DFT results

Calculations on a neutral As vacancy (next to 3 Al and 1 In) in InAl3As4 in I212121 (32-atom cell, from the pure elements) with SevenNet-0 (machine-learned potential) yield a formation energy E<sub>f</sub> of 2.61 eV.
With r2SCAN meta-GGA, we obtain for a neutral Sn-on-Mg antisite defect (4-fold site) in Mg<sub>4</sub>SnSiO<sub>8</sub> in C2/m, monoclinic (28-atom supercell, elemental reference states) a formation energy E<sub>f</sub> of 4.80 eV.
With BEEF-vdW, we obtain for a neutral In-on-Ti antisite defect (next to 4 In and 4 Ti) in Ti<sub>3</sub>In in Fm-3m, cubic (Ti-rich limit, 32-atom supercell) (remark: doubtful: it includes the strain energy of another functional's geometry) a formation energy E<sub>f</sub> of 0.64 eV.
Calculations on a neutral vacant Ni site (site 1 of 2) in MnNi<sub>6</sub>Zn in P-6m2, hexagonal (24-atom supercell, elemental reference states) with HSE06 hybrid DFT (remark: doubtful: it includes the strain energy of another functional's geometry) yield a formation energy E<sub>f</sub> of 1.26 eV.
Calculations on a neutral Si vacancy (next to 4 Hf, 1 Nb and 4 Si) in HfTiNbSi6 in Cm (36-atom cell, from the pure elements) with SevenNet-0 (machine-learned potential) yield a formation energy E<sub>f</sub> of 1.19 eV.
Calculations on a neutral vacant Pt site (site 3 of 7) in Pt<sub>11</sub>In<sub>5</sub> in P2/m, monoclinic (Pt-rich limit, 32-atom supercell) with r2SCAN+SOC (remark: doubtful: it includes the strain energy of another functional's geometry) yield a formation energy E<sub>f</sub> of 1.01 eV.
Calculations on a neutral Li vacancy in Li3BaTa4O12 in Im-3 (40-atom cell, from the pure elements) with vdW-DF-cx (remark: doubtful: it includes the strain energy of another functional's geometry) yield a formation energy E<sub>f</sub> of 1.96 eV.
With HSE06 hybrid DFT, we obtain for neutral C at an interstitial site in BaCu<sub>2</sub>GaS<sub>4</sub> in I-42m, tetragonal (32-atom supercell, elemental reference states) (remark: doubtful: it includes the strain energy of another functional's geometry) a formation energy E<sub>f</sub> of 2.30 eV.
With r2SCAN+D3(BJ)-ATM, we obtain for a neutral vacant Cs site (site 1 of 2) in Cs<sub>2</sub>BrClF<sub>2</sub> in I4mm, tetragonal (30-atom supercell, elemental reference states) a formation energy E<sub>f</sub> of 5.80 eV.
Calculations on a neutral Sc vacancy in Sc6AlN7 in R-3 (28-atom cell, from the pure elements) with DFT (PBEsol) yield a formation energy E<sub>f</sub> of 9.46 eV.
Calculations on neutral interstitial Ag in LiAgCl<sub>2</sub> in P-4m2, tetragonal (32-atom supercell, elemental reference states) with r2SCAN meta-GGA yield a formation energy E<sub>f</sub> of 1.96 eV.
Calculations on a neutral Ti-on-Si antisite defect in TiPtSi in P6<sub>3</sub>mc, hexagonal (36-atom supercell, elemental reference states) with r2SCAN meta-GGA yield a formation energy E<sub>f</sub> of 2.01 eV.
With DFT (PBEsol), we obtain for a neutral Co-on-Fe antisite defect (site 1 of 6) in Fe<sub>14</sub>CoGe in Cmmm, orthorhombic (32-atom supercell, elemental reference states) a formation energy E<sub>f</sub> of -0.06 eV.
With MACE-MPA-0 (machine-learned potential), we obtain for a neutral O vacancy (site 6 of 6) in Ca4SmB3O10 in Cm (36-atom cell, from the pure elements) a formation energy E<sub>f</sub> of 6.51 eV.
Calculations on a neutral Cr-on-Te antisite defect (next to 2 Cr and 1 V) in InCr<sub>3</sub>VTe<sub>8</sub> in R3m, rhombohedral (26-atom supercell, elemental reference states) with vdW-DF2 (remark: doubtful: it includes the strain energy of another functional's geometry) yield a formation energy E<sub>f</sub> of 3.66 eV.
Calculations on a neutral vacant Al site (next to 8 Al and 4 V) in NbVAl<sub>6</sub> in P4/mmm, tetragonal (32-atom supercell, elemental reference states) with r2SCAN+SOC yield a formation energy E<sub>f</sub> of 2.37 eV.